DFT results

With DD-PBE0 on HSE06 geometries, we obtain for Al-site Ca complexed with Al-site Hf in sapphire (Al2O3) (charge +2, spin 1, about C1 symmetry, nucleus: Al with 6 O at 1.79 to 2.16 Å, 5.86 Å from the atom with the most spin) a ²⁷Al quadrupolar coupling constant of -7.02 MHz and a Voronoi spin population of the atom of -0.008 electrons.